* Cs₂RbAsF₆ (110) surface [Fm3̄m], 10.0 Å film: hybrid DFT (HSE06) calculated band gap 4.58 eV
* Sc₄Rh₂PdZn [R3̄m], neutral antisite palladium on the rhodium sublattice, 32-atom cell: hybrid DFT (HSE06) density of states within about 0.4 eV of the Fermi level 0.450 states/eV per atom
* ZrNbCN [P3m1], neutral niobium vacancy, 36-atom cell, from the pure elements: PET-MAD-S 1.6 (machine-learned potential) formation energy 5.53 eV
* Fe₃Co₄Ni₅ [P2/m], copper on the nickel site (site 1 of 3), 1 in 10: DFT (r2SCAN) density of states within about 0.4 eV of the Fermi level 0.634 states/eV per atom, spin polarisation near the Fermi level -57.63 %, net spin moment of the cell 37.58 μB, largest spin moment on one atom 3.061 μB
* Bi3InSe6 [P21/m]: DFT (PBEsol) lattice constant a 11.80 Å, lattice constant b 4.134 Å, lattice constant c 12.54 Å, density 6.753 g/cm³, mean distance to the nearest neighbour 2.705 Å, β of the conventional cell 102.2 °
* Co2NiAl3 [P4/mmm]: MEAM (force field) volume 11.8 Å³ per atom
* TiAl3-type HfGa₃, indium on the gallium site (site 2 of 2), 1 in 27: TM density of states within about 0.4 eV of the Fermi level 0.272 states/eV per atom
* PdNb₂S₄Se₂ [C2/m]: DFT (LDA) (remark: doubtful: it includes the strain energy of another functional's geometry) formation energy -0.89 eV per atom
* InAlBAs₃ [Pm]: hybrid DFT (HSE06) calculated band gap 0.54 eV
* CsMg2Cd2As3 [Pmmm]: vdW-DF3-opt1 calculated widest gap near the Fermi level 0.549 eV, calculated gap between filled and empty levels 0.549 eV
* YScTe₃ (010) surface [P2₁/m], 4.2 Å film: optPBE-vdW electron affinity 4.48 eV
* Ti3AuAl2 [Cmmm], (010) surface, 5.9 Å film: BLYP density of states within about 0.2 eV of the Fermi level 1.405 states/eV per atom
* AgCu [R3̄m], zinc on the copper site, 1 in 16: DFT (PBEsol) substitution energy -0.46 eV
* Ca₆SiGeN₆ [R3]: PET-OMAD-S (machine-learned potential) volume 15.4 Å³ per atom
* CuTeSeCl [P2₁/c], 2D form, 3 layers: rVV10 ionization potential 5.44 eV
* Heusler Ni₂MnSn (110) surface [Fm3̄m], 6.3 Å film: DFT (PBEsol) work function 4.59 eV
* Rb₄KNaSb₂ [P6̄m2], tin on the antimony site (next to 3 K and 8 Rb), 1 in 8: MS0 (remark: doubtful: it includes the strain energy of another functional's geometry) substitution energy 1.75 eV
* Zr₃TiAs₄ [P3m1], neutral zirconium vacancy (site 2 of 3), 32-atom cell, from the pure elements: DFT (r2SCAN) (remark: doubtful) formation energy 2.94 eV
* Hf₇TiC₈ [P4/mmm], neutral oxygen interstitial defect, 32-atom cell: DFT (PBEsol) (remark: doubtful: the average over energy may be far from the value at the Fermi level itself, and can even change the other way) density of states within about 0.4 eV of the Fermi level 0.145 states/eV per atom
* Zn₅HgS₆ [P1]: DD-r2SCANH calculated band gap 2.30 eV
* TiRu₃Al₂ (010) surface [Cmmm], 6.3 Å film: DFT (r2SCAN) mean distance to the nearest neighbour 2.578 Å, distance between the film's outermost nuclei 4.181 Å, shortest distance between two atoms 2.573 Å
* Mn₂NiO₈, ruthenium on the manganese site in a sheet, 1 in 6: DFT (r2SCAN) lattice constant a 4.952 Å, height between the outermost atoms 6.743 Å, mean distance from the doped site to its 4 nearest neighbours 1.720 Å, change in area per atom 0.467 %
* SrB₂MnO₆ [R3̄]: hybrid DFT (HSE06) calculated widest gap near the Fermi level 3.710 eV, calculated gap between filled and empty levels 3.710 eV, largest spin moment on one atom 2.766 μB
* Nb₅Mn₄Ru (110) surface [P4/mmm], 8.6 Å film: vdW-DF3-opt1 work function 4.67 eV
* YPt₃P [Pm], neutral platinum vacancy (9-fold site), 30-atom cell, from the pure elements: DFT (PBEsol) formation energy 1.79 eV
* YTaAl [P4/nmm], neutral antisite tantalum on the aluminum sublattice, 24-atom cell, from the pure elements: OFR2 (remark: doubtful: it includes the strain energy of another functional's geometry) formation energy 2.09 eV
* CaCu₂O₄ [Pmna], cadmium on the copper site, 1 in 8: DFT (PBEsol) calculated gap between filled and empty levels 0.253 eV
* Rh₃Pt (100) surface [I4/mmm], 3.8 Å film: BEEF-vdW (remark: doubtful: it includes the strain energy of another functional's geometry) surface energy 2.23 J/m²
* Hf₂In₄Ga [P4/mbm], neutral gallium self-interstitial, 28-atom cell, from the pure elements: DFT (LDA) (remark: doubtful: it includes the strain energy of another functional's geometry) formation energy 0.25 eV
* yttrium pyrosilicate (Y₂Si₂O₇) [P2₁/m], titanium on the yttrium site, 1 in 8: r2SCAN+D3(BJ)-ATM substitution energy 3.39 eV
* TaNb2WSe8 [Imm2], neutral W-on-Nb antisite, 24-atom cell, from the pure elements: r2SCAN+D3(BJ) (remark: doubtful: the cell's symmetry or starting geometry may have kept it from a lower structure) formation energy 1.08 eV
* WSTe, neutral antisite tungsten on the tellurium sublattice in a sheet, 48-atom cell: HISS (remark: doubtful) electron affinity 4.75 eV